Relaxed structures from a DFT study of an adatom of Pd on free-standing monolayer 1T-ZrSe2

They can include metastable forms and reference structures, such as a clean host or a free molecule. Learned potentials proposed many of the starting structures, and made any amorphous part.

A slab (PdSe72Zr36, charge +2), relaxed in HSE06:
109
Lattice="22.7534 0 0 -11.3767 19.705 0 0 0 19" pbc="T T F"
Se 1.892 1.106 7.434
Se 1.899 7.663 7.426
Se -3.815 10.941 7.443
Se 3.8 10.947 7.418
Se 7.599 10.923 7.44
Se -0.009 10.951 7.417
Se -5.706 14.232 7.425
Se -1.907 14.249 7.423
Se 5.691 14.239 7.419
Se 9.487 14.185 7.408
Se 13.263 14.186 7.416
Se 1.894 14.251 7.422
Se -7.608 17.545 7.439
Se 11.37 17.53 7.41
Se 5.715 1.127 7.47
Se 9.488 1.111 7.519
Se 13.282 1.113 7.543
Se 17.048 1.129 7.532
Se 20.838 1.111 7.47
Se -0.02 4.376 7.454
Se 3.832 4.389 7.451
Se 7.606 4.37 7.511
Se 11.393 4.363 7.55
Se 18.924 4.377 7.52
Se 9.502 7.636 7.497
Se 13.281 7.634 7.525
Se 17.047 7.643 7.508
Se -1.921 7.656 7.456
Se 5.715 7.654 7.455
Se 11.386 10.912 7.467
Se 15.16 10.923 7.469
Se -3.797 17.55 7.452
Se -0.001 17.553 7.472
Se 3.791 17.556 7.475
Se 7.584 17.554 7.455
Se 15.174 4.366 7.568
Zr -0.014 0.022 8.913
Zr 13.265 16.348 8.924
Zr 9.473 16.35 8.926
Zr 3.848 0.041 8.966
Zr 18.904 0.018 9.03
Zr -1.922 3.336 9.032
Zr 1.93 3.333 8.972
Zr 0.008 6.596 8.997
Zr 3.798 6.595 9.004
Zr 5.689 9.85 8.998
Zr 9.478 9.838 9.034
Zr -5.688 9.852 9.04
Zr -1.892 9.863 8.99
Zr 1.898 9.864 8.975
Zr -3.786 13.133 8.983
Zr 0 13.137 8.974
Zr 3.786 13.128 8.975
Zr 7.569 13.111 8.985
Zr 11.369 13.091 9.016
Zr 15.179 13.113 9.008
Zr -5.679 16.408 8.978
Zr -1.893 16.413 9
Zr 1.893 16.41 9.007
Zr 5.677 16.397 8.996
Zr 7.605 0 9.063
Zr 11.376 0 9.084
Zr 5.712 3.317 9.077
Zr 9.488 3.295 9.111
Zr 13.268 3.292 9.142
Zr -3.794 6.596 9.065
Zr 7.591 6.577 9.058
Zr 11.376 6.568 9.1
Zr 15.162 6.572 9.115
Zr 13.271 9.837 9.061
Zr 3.77 19.697 9.101
Zr 17.048 3.305 9.161
Se 1.893 12.049 10.541
Se -1.896 12.057 10.549
Se -7.604 15.336 10.54
Se 7.595 15.306 10.537
Se 11.372 15.33 10.529
Se 3.764 2.185 10.571
Se 7.567 2.177 10.639
Se 19.007 2.17 10.63
Se 0.048 2.275 10.602
Se -1.867 5.488 10.6
Se 1.905 5.493 10.558
Se 5.67 5.494 10.609
Se -3.772 8.786 10.599
Se 0.007 8.775 10.554
Se 3.783 8.776 10.559
Se 7.57 8.773 10.596
Se 11.37 8.771 10.629
Se 15.18 8.783 10.635
Se 5.68 12.048 10.552
Se 9.47 12.046 10.574
Se -5.683 12.065 10.577
Se 13.274 12.056 10.588
Se -3.811 15.329 10.554
Se -0.008 15.316 10.559
Se 3.797 15.313 10.559
Se -9.416 18.522 10.601
Se 9.45 18.486 10.606
Se -5.733 18.597 10.573
Se -1.915 18.581 10.616
Se 1.895 18.573 10.631
Se 5.725 18.575 10.612
Se 11.367 2.168 10.672
Se 15.174 2.164 10.689
Se 9.468 5.483 10.653
Se 13.273 5.482 10.682
Se 17.09 5.499 10.673
Pd 11.405 19.64 11.592

A slab (PdSe72Zr36, charge +1, net moment 1 μB), relaxed in HSE06:
109
Lattice="22.7534 0 0 -11.3767 19.705 0 0 0 19" pbc="T T F"
Se 1.902 1.096 7.406
Se 5.7 1.115 7.432
Se 9.479 1.105 7.444
Se 13.276 1.105 7.446
Se 17.057 1.114 7.441
Se 20.849 1.098 7.414
Se -0.003 4.374 7.392
Se 3.824 4.382 7.405
Se 7.593 4.371 7.446
Se 18.933 4.38 7.419
Se 9.489 7.645 7.43
Se 13.269 7.645 7.434
Se -1.907 7.664 7.379
Se 1.904 7.664 7.373
Se 5.708 7.656 7.401
Se 17.048 7.655 7.411
Se -3.804 10.949 7.38
Se 3.802 10.949 7.372
Se 7.596 10.931 7.392
Se 11.378 10.923 7.409
Se 15.159 10.932 7.4
Se -0.002 10.955 7.367
Se -5.697 14.237 7.385
Se -1.901 14.245 7.379
Se 1.897 14.245 7.376
Se 5.695 14.237 7.378
Se 9.491 14.189 7.371
Se 13.264 14.19 7.376
Se -7.6 17.542 7.419
Se -3.798 17.537 7.412
Se -0.001 17.536 7.411
Se 3.796 17.538 7.411
Se 7.596 17.544 7.417
Se 11.377 17.526 7.375
Se 11.379 4.371 7.456
Se 15.166 4.37 7.454
Zr -0.002 0.016 8.888
Zr -1.919 3.326 8.95
Zr 1.923 3.325 8.935
Zr 0.002 6.593 8.934
Zr 5.687 9.849 8.947
Zr -1.895 9.863 8.93
Zr 1.896 9.863 8.925
Zr -3.787 13.136 8.937
Zr 0 13.139 8.932
Zr 3.787 13.135 8.931
Zr 7.569 13.114 8.946
Zr 9.483 16.347 8.891
Zr 13.268 16.345 8.896
Zr 3.846 0.034 8.96
Zr 11.377 0.001 8.998
Zr 18.909 0.027 8.971
Zr 5.708 3.308 9.021
Zr 9.487 3.29 9.024
Zr 13.268 3.29 9.027
Zr 17.048 3.305 9.033
Zr -3.794 6.588 8.963
Zr 3.794 6.588 8.952
Zr 7.59 6.573 8.994
Zr 11.377 6.566 9.013
Zr 15.164 6.572 9.002
Zr -5.686 9.849 8.956
Zr 9.478 9.838 8.978
Zr 13.275 9.837 8.983
Zr -7.569 13.113 8.955
Zr 11.376 13.091 8.974
Zr -5.684 16.411 8.955
Zr -1.895 16.416 8.954
Zr 1.894 16.416 8.953
Zr 5.683 16.408 8.951
Zr -3.77 19.702 9.006
Zr 3.771 19.701 9.007
Se 3.771 2.195 10.537
Se 18.986 2.191 10.547
Se 0.011 2.291 10.534
Se -1.889 5.497 10.514
Se 1.896 5.496 10.506
Se -3.781 8.775 10.515
Se 0.002 8.77 10.494
Se 3.783 8.773 10.506
Se 7.572 8.769 10.538
Se 15.18 8.769 10.544
Se -5.681 12.047 10.515
Se -1.894 12.047 10.497
Se 1.896 12.046 10.493
Se 5.681 12.046 10.506
Se 9.471 12.041 10.526
Se 13.278 12.042 10.53
Se -7.6 15.318 10.5
Se -3.798 15.322 10.513
Se 0 15.319 10.51
Se 3.797 15.318 10.509
Se 7.597 15.313 10.494
Se 11.375 15.322 10.494
Se -5.706 18.602 10.538
Se 5.703 18.596 10.541
Se 7.58 2.185 10.574
Se 11.376 2.178 10.578
Se 15.172 2.181 10.579
Se 5.673 5.494 10.551
Se 9.474 5.481 10.573
Se 13.277 5.48 10.577
Se 17.081 5.494 10.561
Se 11.375 8.765 10.554
Se -9.448 18.53 10.555
Se 9.449 18.518 10.553
Se -1.898 18.593 10.552
Se 1.896 18.59 10.552
Pd 11.378 19.649 11.633

A slab (PdSe72Zr36, charge +1, net moment 1 μB), relaxed in HSE06:
109
Lattice="22.7534 0 0 -11.3767 19.705 0 0 0 19" pbc="T T F"
Se 9.478 7.664 7.742
Se 5.661 1.077 7.843
Se 9.478 1.081 7.786
Se 13.297 1.077 7.842
Se 7.568 4.365 7.772
Se 11.388 4.365 7.771
Se 1.865 7.652 7.843
Se 5.666 7.66 7.772
Se 13.291 7.661 7.771
Se 17.093 7.651 7.843
Se -3.79 10.945 7.807
Se -0.007 10.945 7.807
Se 3.777 10.956 7.786
Se 7.576 10.968 7.772
Se 11.381 10.968 7.772
Se 15.18 10.956 7.786
Se -5.691 14.239 7.808
Se -1.898 14.233 7.789
Se 1.895 14.238 7.807
Se 5.683 14.265 7.842
Se 13.274 14.266 7.844
Se -3.8 17.515 7.808
Se 0.003 17.515 7.807
Se 3.755 4.36 7.852
Se 15.202 4.361 7.85
Se -1.899 7.646 7.904
Se 9.48 14.273 7.851
Se -7.603 17.526 7.905
Se 3.806 17.526 7.902
Se 1.854 1.046 8.028
Se 17.102 1.049 8.024
Se -0.064 4.37 8.027
Se 19.02 4.371 8.027
Se 7.561 17.575 8.025
Se 11.398 17.576 8.029
Se 20.857 1.096 8.488
Zr 9.48 3.295 9.332
Zr 7.588 6.573 9.309
Zr 11.368 6.574 9.308
Zr 5.695 9.849 9.332
Zr 9.478 9.848 9.309
Zr 13.263 9.848 9.332
Zr 7.607 0.001 9.371
Zr 11.35 0.001 9.37
Zr 5.707 3.296 9.384
Zr 13.251 3.296 9.382
Zr 3.808 6.582 9.384
Zr 15.148 6.581 9.383
Zr -5.703 9.876 9.37
Zr -1.898 9.879 9.382
Zr 1.906 9.876 9.37
Zr -7.574 13.117 9.37
Zr -3.787 13.142 9.356
Zr -0.009 13.142 9.356
Zr 3.777 13.117 9.37
Zr 7.58 13.116 9.382
Zr 11.376 13.115 9.384
Zr -5.668 16.409 9.383
Zr -1.898 16.415 9.355
Zr 1.873 16.41 9.381
Zr 1.932 3.307 9.492
Zr 17.026 3.307 9.493
Zr -3.835 6.649 9.488
Zr 0.039 6.648 9.487
Zr -9.435 16.348 9.49
Zr 5.639 16.348 9.487
Zr 9.479 16.377 9.493
Zr -7.499 19.702 9.487
Zr 3.702 19.702 9.486
Zr -1.899 3.524 9.732
Zr -11.174 19.586 9.737
Zr 7.377 19.588 9.727
Se 7.611 2.198 10.92
Se 11.346 2.198 10.919
Se 5.72 5.494 10.918
Se 9.479 5.486 10.879
Se 13.237 5.494 10.917
Se 3.81 8.781 10.919
Se 7.592 8.754 10.879
Se 11.365 8.753 10.879
Se 15.147 8.781 10.919
Se -5.682 12.048 10.935
Se 1.886 12.048 10.935
Se 5.677 12.015 10.919
Se 9.478 12.005 10.918
Se 13.28 12.015 10.92
Se -1.898 12.067 10.935
Se -3.774 15.316 10.935
Se -0.022 15.316 10.934
Se -1.898 18.602 10.935
Se 3.876 2.211 11.012
Se 15.081 2.211 11.01
Se 1.954 5.539 11.012
Se 17.002 5.54 11.011
Se -3.808 8.835 10.987
Se 0.012 8.835 10.987
Se 7.556 15.243 11.011
Se 11.399 15.243 11.013
Se -7.527 15.277 10.989
Se 3.731 15.278 10.987
Se -5.617 18.586 10.988
Se 1.822 18.586 10.987
Pd 20.856 1.096 11.135
Se -1.898 5.665 11.173
Se -9.317 18.517 11.175
Se 5.524 18.518 11.17
Se 0.228 2.325 11.258
Se 18.727 2.324 11.255
Se 9.477 18.345 11.256

A slab (PdSe72Zr36), relaxed in HSE06:
109
Lattice="22.7534 0 0 -11.3767 19.705 0 0 0 19" pbc="T T F"
Se 5.661 1.07 7.649
Se 9.481 1.069 7.612
Se 13.301 1.071 7.647
Se 3.776 4.369 7.621
Se 7.575 4.364 7.579
Se 11.388 4.364 7.579
Se 15.188 4.369 7.621
Se 1.863 7.652 7.647
Se 5.671 7.662 7.578
Se 9.482 7.663 7.556
Se 13.292 7.662 7.58
Se 17.101 7.651 7.648
Se 3.771 10.96 7.612
Se 7.578 10.964 7.579
Se 11.386 10.964 7.58
Se 15.192 10.96 7.613
Se 5.682 14.267 7.648
Se 9.482 14.251 7.621
Se 13.281 14.267 7.649
Se -1.895 7.645 7.697
Se -3.777 10.948 7.651
Se -0.013 10.949 7.651
Se -5.68 14.244 7.652
Se -1.895 14.232 7.652
Se 1.889 14.244 7.651
Se -7.598 17.525 7.7
Se -3.798 17.503 7.652
Se 0.008 17.503 7.651
Se 3.809 17.524 7.698
Se 1.832 1.051 7.766
Se 17.133 1.052 7.764
Se -0.069 4.344 7.764
Se 19.033 4.343 7.764
Se 7.581 17.594 7.764
Se 11.383 17.595 7.765
Se 20.859 1.094 7.868
Zr 9.482 3.285 9.136
Zr 7.587 6.569 9.12
Zr 11.377 6.569 9.121
Zr 5.69 9.852 9.135
Zr 9.482 9.851 9.121
Zr 13.274 9.851 9.137
Zr 1.92 3.298 9.191
Zr 5.7 3.28 9.178
Zr 13.265 3.281 9.177
Zr 17.045 3.296 9.192
Zr 3.795 6.579 9.177
Zr 15.17 6.578 9.178
Zr -1.895 9.847 9.23
Zr -5.684 9.855 9.193
Zr 1.895 9.856 9.191
Zr -7.579 13.138 9.194
Zr -3.789 13.138 9.216
Zr -0.001 13.138 9.216
Zr 3.789 13.138 9.192
Zr 7.576 13.129 9.178
Zr 11.387 13.129 9.179
Zr -5.693 16.424 9.232
Zr -1.895 16.419 9.216
Zr 1.902 16.424 9.231
Zr 9.482 16.393 9.19
Zr -3.79 19.701 9.193
Zr 0 19.702 9.192
Zr 3.794 0.009 9.269
Zr 15.169 0.009 9.265
Zr 0.009 6.566 9.266
Zr 18.955 6.564 9.265
Zr 5.696 16.416 9.267
Zr 13.266 16.416 9.266
Zr 18.98 0.008 9.473
Zr 22.739 0.009 9.475
Zr 20.86 3.266 9.473
Se 7.604 2.205 10.729
Se 11.359 2.205 10.728
Se 5.713 5.488 10.713
Se 9.482 5.482 10.686
Se 13.25 5.487 10.713
Se 3.815 8.767 10.728
Se 7.593 8.753 10.686
Se 11.37 8.753 10.687
Se 15.148 8.766 10.73
Se 5.693 12.019 10.729
Se 9.481 12.014 10.713
Se 13.27 12.019 10.73
Se 3.842 2.221 10.781
Se 15.123 2.22 10.779
Se 1.948 5.501 10.779
Se 17.017 5.499 10.78
Se -3.807 8.781 10.792
Se 0.017 8.782 10.792
Se -5.694 12.038 10.764
Se -1.895 12.048 10.782
Se 1.905 12.038 10.763
Se -7.571 15.301 10.793
Se -3.785 15.323 10.782
Se -0.004 15.323 10.782
Se 3.781 15.3 10.792
Se 7.589 15.269 10.779
Se 11.375 15.27 10.78
Se -5.658 18.612 10.794
Se -1.895 18.619 10.763
Se 1.869 18.613 10.792
Se -1.895 5.535 10.889
Se -9.427 18.579 10.891
Se 5.636 18.58 10.889
Se 0.191 2.301 10.966
Se 18.774 2.297 10.966
Se 9.48 18.392 10.966
Pd 20.862 1.094 11.444

A slab (PdSe72Zr36, charge -1, net moment 1 μB), relaxed in r2SCAN+rVV10:
109
Lattice="22.7573 0 0 -11.3786 19.7084 0 0 0 19" pbc="T T F"
Se 7.577 4.364 7.621
Se 11.388 4.365 7.619
Se 5.672 7.665 7.62
Se 9.484 7.665 7.589
Se 13.294 7.666 7.62
Se 7.578 10.966 7.621
Se 11.389 10.967 7.622
Se 5.662 1.072 7.685
Se 9.483 1.072 7.654
Se 13.304 1.071 7.682
Se 3.773 4.368 7.667
Se 15.194 4.369 7.665
Se -1.895 7.645 7.737
Se 1.864 7.653 7.683
Se 17.104 7.653 7.683
Se -3.781 10.948 7.688
Se -0.011 10.948 7.687
Se 3.774 10.962 7.653
Se 15.193 10.962 7.655
Se -5.685 14.246 7.69
Se -1.896 14.235 7.682
Se 1.893 14.246 7.687
Se 5.684 14.27 7.684
Se 9.484 14.258 7.668
Se 13.283 14.27 7.686
Se -7.601 17.529 7.741
Se -3.801 17.51 7.69
Se 0.008 17.51 7.688
Se 3.812 17.529 7.737
Se 1.84 1.06 7.802
Se 17.128 1.06 7.798
Se -0.058 4.347 7.799
Se 19.027 4.348 7.798
Se 7.586 17.587 7.8
Se 11.382 17.588 7.802
Se 20.863 1.094 7.879
Zr 7.587 0.003 9.239
Zr 11.381 0.004 9.239
Zr 5.695 3.284 9.224
Zr 9.484 3.288 9.181
Zr 13.273 3.286 9.218
Zr 3.794 6.573 9.222
Zr 7.586 6.57 9.162
Zr 11.379 6.571 9.162
Zr 15.172 6.572 9.219
Zr -5.69 9.853 9.24
Zr 1.899 9.854 9.237
Zr 5.692 9.853 9.181
Zr 9.483 9.855 9.163
Zr 13.275 9.853 9.182
Zr -7.586 13.139 9.241
Zr 3.796 13.14 9.237
Zr 7.582 13.137 9.224
Zr 11.383 13.135 9.226
Zr 3.795 0.008 9.314
Zr 15.173 0.011 9.312
Zr 1.912 3.294 9.258
Zr 17.059 3.291 9.255
Zr 0.008 6.568 9.31
Zr 18.957 6.566 9.311
Zr -1.896 9.85 9.268
Zr -3.792 13.139 9.252
Zr 0.002 13.139 9.25
Zr -5.692 16.426 9.274
Zr -1.895 16.426 9.251
Zr 1.902 16.427 9.269
Zr 5.696 16.423 9.311
Zr 9.483 16.404 9.257
Zr 13.27 16.419 9.312
Zr 18.979 0.005 9.489
Zr 22.751 0.006 9.494
Zr -1.892 3.275 9.488
Se 9.484 5.484 10.733
Se 7.594 8.755 10.734
Se 11.372 8.754 10.734
Se 3.845 2.216 10.835
Se 7.607 2.206 10.779
Se 11.361 2.206 10.777
Se 15.122 2.216 10.831
Se 1.945 5.508 10.833
Se 5.715 5.49 10.77
Se 13.253 5.488 10.768
Se 17.022 5.506 10.831
Se -3.804 8.785 10.838
Se 0.013 8.785 10.837
Se 3.816 8.77 10.778
Se 15.15 8.768 10.778
Se -5.692 12.041 10.813
Se 1.902 12.042 10.811
Se 5.693 12.021 10.778
Se 9.483 12.016 10.771
Se 13.273 12.02 10.78
Se -1.895 12.052 10.821
Se -7.569 15.306 10.841
Se -3.784 15.325 10.823
Se -0.005 15.326 10.821
Se 3.778 15.306 10.838
Se 7.583 15.273 10.833
Se 11.383 15.274 10.835
Se -5.66 18.613 10.841
Se -1.895 18.62 10.812
Se 1.87 18.613 10.837
Se -1.895 5.529 10.94
Se -9.434 18.586 10.944
Se 5.643 18.587 10.94
Se 0.198 2.306 11.025
Se 18.772 2.302 11.022
Se 9.482 18.389 11.024
Pd 20.866 1.096 11.411

A slab (PdSe72Zr36, charge -2), relaxed in r2SCAN+rVV10:
109
Lattice="22.7573 0 0 -11.3786 19.7084 0 0 0 19" pbc="T T F"
Se 7.581 4.367 7.64
Se 11.39 4.366 7.643
Se 5.677 7.665 7.642
Se 9.486 7.664 7.609
Se 13.294 7.663 7.643
Se 7.58 10.963 7.643
Se 11.388 10.962 7.641
Se 5.664 1.074 7.689
Se 9.486 1.076 7.669
Se 13.307 1.074 7.695
Se 3.772 4.368 7.683
Se 15.197 4.366 7.689
Se 17.103 7.649 7.694
Se 1.866 7.651 7.692
Se -3.781 10.944 7.696
Se -0.007 10.945 7.697
Se 3.779 10.959 7.67
Se 15.19 10.958 7.668
Se -5.686 14.243 7.694
Se -1.893 14.234 7.683
Se 1.898 14.245 7.698
Se 5.687 14.269 7.695
Se 9.483 14.26 7.686
Se 13.281 14.268 7.69
Se -7.603 17.529 7.746
Se -3.798 17.512 7.694
Se 0.012 17.513 7.697
Se 1.84 1.062 7.812
Se 17.128 1.063 7.819
Se -0.056 4.346 7.815
Se 19.023 4.346 7.817
Se -1.895 7.642 7.75
Se 3.815 17.53 7.752
Se 7.588 17.585 7.817
Se 11.379 17.585 7.814
Se 20.862 1.095 7.89
Zr 5.692 3.284 9.237
Zr 9.484 3.288 9.201
Zr 13.277 3.286 9.244
Zr 3.794 6.569 9.24
Zr 7.586 6.569 9.188
Zr 11.381 6.57 9.189
Zr 15.173 6.569 9.243
Zr 5.695 9.852 9.203
Zr 9.484 9.856 9.188
Zr 13.275 9.852 9.201
Zr 7.587 13.139 9.242
Zr 11.381 13.138 9.239
Zr 3.794 0.008 9.322
Zr 7.586 0.005 9.251
Zr 11.383 0.005 9.254
Zr 15.175 0.009 9.33
Zr 1.908 3.29 9.28
Zr 17.062 3.289 9.286
Zr 0.007 6.565 9.327
Zr 18.959 6.564 9.329
Zr -1.894 9.849 9.276
Zr 1.902 9.849 9.254
Zr 17.067 9.85 9.253
Zr -3.792 13.137 9.255
Zr 0.005 13.137 9.258
Zr 3.801 13.139 9.255
Zr 15.168 13.139 9.251
Zr -5.691 16.426 9.273
Zr -1.894 16.426 9.256
Zr 1.903 16.426 9.278
Zr 5.699 16.423 9.329
Zr 9.484 16.412 9.283
Zr 13.269 16.42 9.323
Zr 18.975 0.005 9.509
Zr 22.752 0.005 9.504
Zr 20.864 3.276 9.507
Se 3.846 2.21 10.849
Se 7.606 2.202 10.796
Se 11.36 2.203 10.799
Se 5.713 5.486 10.797
Se 9.484 5.481 10.759
Se 13.256 5.487 10.801
Se 3.816 8.769 10.798
Se 7.594 8.756 10.759
Se 11.376 8.756 10.759
Se 15.152 8.771 10.798
Se -5.69 12.043 10.826
Se 1.901 12.042 10.828
Se 5.693 12.02 10.799
Se 9.486 12.019 10.798
Se 13.276 12.021 10.796
Se -1.895 12.052 10.828
Se -7.564 15.307 10.847
Se -3.784 15.325 10.826
Se -0.006 15.325 10.829
Se -5.659 18.607 10.847
Se -1.895 18.616 10.827
Se 15.123 2.211 10.856
Se 1.943 5.507 10.851
Se 17.027 5.509 10.855
Se -3.8 8.788 10.851
Se 0.011 8.787 10.851
Se 3.776 15.307 10.853
Se 7.581 15.274 10.854
Se 11.389 15.274 10.851
Se 1.869 18.608 10.852
Se 0.206 2.306 11.05
Se -1.893 5.532 10.967
Se -9.429 18.585 10.963
Se 5.642 18.584 10.969
Se 18.766 2.306 11.054
Se 9.486 18.38 11.052
Pd 20.864 1.095 11.391

A slab (PdSe72Zr36, charge -2, net moment 2 μB), relaxed in r2SCAN+rVV10:
109
Lattice="22.7573 0 0 -11.3786 19.7084 0 0 0 19" pbc="T T F"
Se 7.577 4.365 7.624
Se 11.388 4.365 7.62
Se 5.673 7.663 7.626
Se 9.483 7.664 7.598
Se 13.295 7.665 7.626
Se 7.578 10.964 7.622
Se 11.389 10.967 7.628
Se 5.659 1.07 7.689
Se 9.482 1.072 7.655
Se 13.302 1.071 7.684
Se 3.772 4.367 7.666
Se 15.196 4.368 7.668
Se -1.893 7.642 7.742
Se 1.861 7.648 7.689
Se 17.104 7.651 7.689
Se -3.781 10.947 7.689
Se -0.011 10.946 7.681
Se 3.774 10.96 7.654
Se 15.193 10.962 7.655
Se -5.685 14.244 7.692
Se -1.898 14.231 7.683
Se 1.894 14.243 7.686
Se 5.684 14.267 7.686
Se 9.485 14.26 7.674
Se 13.281 14.269 7.692
Se -7.602 17.53 7.743
Se -3.801 17.509 7.683
Se 0.008 17.511 7.685
Se 3.812 17.529 7.73
Se 1.841 1.062 7.807
Se 17.131 1.062 7.803
Se -0.055 4.347 7.804
Se 19.026 4.349 7.799
Se 7.59 17.587 7.804
Se 11.382 17.586 7.803
Se 20.862 1.093 7.883
Zr 7.587 0.002 9.24
Zr 11.381 0.002 9.241
Zr 5.693 3.285 9.228
Zr 9.481 3.286 9.188
Zr 13.272 3.287 9.224
Zr 3.793 6.571 9.228
Zr 7.585 6.569 9.171
Zr 11.379 6.569 9.17
Zr 15.174 6.574 9.226
Zr -5.687 9.855 9.245
Zr 1.899 9.854 9.24
Zr 5.69 9.85 9.188
Zr 9.483 9.856 9.171
Zr 13.277 9.854 9.189
Zr -7.584 13.142 9.246
Zr 3.797 13.14 9.24
Zr 7.583 13.135 9.227
Zr 11.385 13.137 9.232
Zr 3.799 0.008 9.321
Zr 15.17 0.009 9.311
Zr 1.913 3.292 9.271
Zr 17.057 3.292 9.263
Zr 0.009 6.569 9.32
Zr 18.96 6.567 9.318
Zr -1.894 9.849 9.272
Zr -3.789 13.139 9.255
Zr 0.003 13.137 9.251
Zr -5.691 16.425 9.275
Zr -1.895 16.425 9.25
Zr 1.899 16.424 9.268
Zr 5.694 16.424 9.311
Zr 9.482 16.406 9.269
Zr 13.272 16.423 9.318
Zr -0.003 0.009 9.493
Zr 18.977 0.008 9.493
Zr -1.889 3.278 9.488
Se 9.485 5.485 10.742
Se 7.595 8.756 10.743
Se 11.374 8.755 10.746
Se 3.851 2.215 10.845
Se 7.609 2.204 10.79
Se 11.364 2.205 10.784
Se 15.123 2.213 10.84
Se 1.947 5.513 10.844
Se 5.717 5.49 10.777
Se 13.255 5.489 10.774
Se 17.025 5.509 10.839
Se 0.016 8.787 10.846
Se 3.817 8.772 10.79
Se 15.153 8.768 10.787
Se -5.689 12.043 10.817
Se 1.904 12.043 10.812
Se 5.694 12.023 10.785
Se 9.484 12.018 10.777
Se 13.275 12.022 10.788
Se -1.892 12.055 10.825
Se -3.78 15.326 10.827
Se -0.003 15.327 10.828
Se 3.779 15.307 10.841
Se 7.581 15.275 10.842
Se 11.387 15.275 10.844
Se -5.656 18.614 10.846
Se -1.892 18.62 10.812
Se 1.871 18.613 10.839
Se -1.893 5.529 10.948
Se -3.801 8.787 10.85
Se -7.565 15.307 10.852
Se -9.433 18.589 10.949
Se 5.643 18.587 10.942
Se 0.205 2.309 11.043
Se 18.771 2.304 11.032
Se 9.484 18.391 11.033
Pd 20.869 1.102 11.402

A slab (PdSe72Zr36, charge +2), relaxed in HSE06:
109
Lattice="22.7534 0 0 -11.3767 19.705 0 0 0 19" pbc="T T F"
Se 5.659 1.085 7.615
Se 9.486 1.085 7.586
Se 13.309 1.081 7.63
Se 3.772 4.373 7.607
Se 7.577 4.37 7.571
Se 11.39 4.37 7.581
Se 15.183 4.372 7.611
Se 1.868 7.645 7.618
Se 17.095 7.641 7.631
Se 5.678 7.661 7.569
Se 9.489 7.662 7.561
Se 13.289 7.659 7.582
Se -3.784 10.94 7.606
Se -0.016 10.944 7.602
Se 3.781 10.956 7.578
Se 7.583 10.961 7.571
Se 11.383 10.962 7.575
Se 15.181 10.95 7.59
Se -5.691 14.245 7.6
Se -1.899 14.233 7.593
Se 1.892 14.248 7.603
Se 5.691 14.269 7.62
Se 9.477 14.254 7.608
Se 13.267 14.265 7.62
Se -3.805 17.511 7.598
Se 0.012 17.513 7.605
Se 1.821 1.067 7.74
Se 17.135 1.053 7.745
Se -0.072 4.337 7.744
Se 19.031 4.34 7.744
Se -1.899 7.636 7.664
Se -7.614 17.534 7.651
Se 3.815 17.533 7.667
Se 7.582 17.602 7.745
Se 11.364 17.597 7.741
Se 20.86 1.095 7.844
Zr 9.483 3.286 9.133
Zr 7.586 6.573 9.123
Zr 11.373 6.571 9.138
Zr 1.895 9.86 9.149
Zr 5.689 9.854 9.124
Zr 9.478 9.85 9.126
Zr 13.274 9.852 9.136
Zr -3.789 19.7 9.148
Zr 3.797 0.005 9.227
Zr 15.165 0.006 9.248
Zr 1.936 3.31 9.183
Zr 5.708 3.285 9.163
Zr 13.258 3.28 9.178
Zr 17.031 3.305 9.173
Zr 0.011 6.575 9.237
Zr 3.8 6.588 9.166
Zr 15.166 6.585 9.178
Zr 18.957 6.57 9.246
Zr -5.681 9.86 9.163
Zr -1.892 9.851 9.19
Zr -7.578 13.14 9.153
Zr -3.787 13.138 9.159
Zr 0.001 13.139 9.161
Zr 3.786 13.137 9.151
Zr 7.571 13.124 9.168
Zr 11.387 13.122 9.167
Zr -5.687 16.423 9.179
Zr -1.892 16.419 9.158
Zr 1.902 16.422 9.191
Zr 5.69 16.412 9.242
Zr 9.479 16.378 9.182
Zr 13.271 16.419 9.23
Zr -0.002 19.698 9.16
Zr 18.974 0.002 9.448
Zr 22.745 0.01 9.437
Zr -1.888 3.275 9.445
Se 7.599 2.19 10.714
Se 11.361 2.191 10.722
Se 5.712 5.484 10.707
Se 9.482 5.476 10.694
Se 13.262 5.482 10.72
Se 3.806 8.774 10.711
Se 7.59 8.757 10.688
Se 11.377 8.759 10.696
Se 15.163 8.772 10.725
Se -5.685 12.046 10.725
Se 1.899 12.042 10.72
Se 5.682 12.024 10.712
Se 9.485 12.021 10.71
Se 13.281 12.034 10.718
Se -1.895 12.055 10.733
Se -3.785 15.324 10.729
Se -0.01 15.321 10.733
Se -1.896 18.61 10.722
Se 3.835 2.21 10.764
Se 15.137 2.215 10.772
Se 1.945 5.505 10.765
Se 17.032 5.49 10.773
Se -3.797 8.785 10.765
Se 0.019 8.788 10.758
Se -7.564 15.305 10.754
Se 3.776 15.298 10.76
Se 7.585 15.271 10.767
Se 11.38 15.287 10.767
Se -5.656 18.608 10.751
Se 1.87 18.604 10.766
Se 18.789 2.292 10.947
Se -1.881 5.532 10.868
Se -9.418 18.58 10.855
Se 5.648 18.575 10.872
Se 0.191 2.296 10.969
Se 9.487 18.399 10.964
Pd 20.868 1.094 11.439
